DFT results

formula; space group; case; theory; density of states N(E) averaged over approximately EF ± 0.2 eV [states/eV per atom]
ZrV4W; F-43m; under an applied pressure of 3 GPa; HSE06; 1.056